Simulation summary

When an O atom (neighbours Zn at 1.94 Å (which has 4 O), Zn at 1.96 Å (4 O), Zn at 1.96 Å (4 O), Zn at 2.03 Å (5 O)) in a-In-Zn-O (cation ratio In:Zn = 1:5) (melt-quench model no. 5, without defects) is calculated with r2SCAN ΔSCF (remark: not checked against measurements; a learned potential made the glass), the O 1s BE shift vs. mean O BE of the defect-free film is 0.20 eV.
We ran r2SCAN on Si(Hf) in HfO2 (hafnium oxide) (#29) (charge -1, C1 symmetry, local vibrational mode: the only one, mainly a stretch of O-Si) (remark: may lie within the host's longitudinal optical band) and found that its fractional contribution to the kinetic energy of the mode from one oxygen atom located 1.68 Å from the defect silicon is 0.61 and its KE(defect Si)/KE(mode) is 0.19.
When a substrate-free layer, 0.31 nm thick, parallel to the (010) plane of RhSi (rhodium silicide) (#62) (2 atomic layers thick, [001] transport direction, T = 300 K) is calculated with PBEsol on rescaled r2SCAN geometries (remark: not checked against measurements; very sensitive to the Fermi level), the ballistic conductance per unit width is 1.94 G₀/nm, the Sharvin conductance per unit cross section GSh/A is 0.489 ×10¹⁵ S/m², the ballistic conductance per area normalized to the bulk value is 2.04 and the conductivity ratio σ/σ_bulk assuming equal, constant relaxation times is 1.96.
When an ordered monolayer of the phosphonic acid C12H27O3P (R-PO(OH)2 → RPO3H* + ½ H2, R = dodecyl) on pristine ZrN(100) (molecular coverage 4.77 nm⁻², 1 per periodic cell) is calculated with r2SCAN+rVV10 on rev-vdW-DF2 geometries (remark: not checked against measurements), the monolayer formation energy per molecule from the uncoated substrate and the vapor (negative values favorable) is -5.09 eV and the WF of the uncoated surface is 2.29 eV.